Calculations on the Ti2TaMo3(110) surface (P4mm) (d_slab = 6.7 Å) with HSE06 (remark: doubtful: it includes the strain energy of another functional's geometry) yield a surface energy of 2.51 J/m².